Simulation summary

compound; symmetry; case; functional; remark; result
arsenic-doped CdTe (F-43m) with a dopant concentration of 4.5×10²⁰ atoms/cm³ (3.12% of the tellurium replaced); -; periodic dopant array, charge state q = 0, cell fixed to the undoped r2SCAN+rVV10 lattice, no SOC; r²SCAN; not checked against measurements; rms hole–defect scattering matrix element of the dopant multiplied by supercell volume Ω, for q = 0.48 Å⁻¹ at 0.18 eV from the valence band maximum 74 eV Å³
amorphous In-Ga oxide (In:Ga = 3:1); -; "O atom (bonded to 3 In and 1 Ga; 3.99 Å from the defect) at interstitial H (charge +1; as a hydroxyl; nearest metals Ga at 2.5 Å, In at 2.5 Å, Ga at 2.7 Å, In at 2.7 Å and Ga at 3.0 Å)"; LAK on r2SCAN geometries; "such values missed their lab check; a learned potential made the glass; includes a lasting rearrangement of the glass"; ¹⁷O quadrupolar coupling constant C_Q 2.22 MHz
hydroxylated monoclinic HfO2(001), with 7.6 bridging OH per nm²; -; "C atom (bonded to 3 H and N; one of 2 alike) of intact adsorbed HNMe2, coverage 0.95 per nm²"; r2SCAN ΔSCF on r2SCAN+rVV10 geometries; its lab check passed, but had no case like this; binding energy Eb of the carbon 1s level with respect to the vacuum level of the surface without adsorbates (calibrated to one measured line) 290.60 eV
Ni2Al3; P-3m1; interstitial Br, most stable site, Br takes a site of Ni and pushes that atom out, Br next to 7 Al, host Ni displaced off the lattice sites; r²SCAN; -; "Br Bader charge -1.19 e; volume of the Br atom's Bader basin 24.0 Å^3"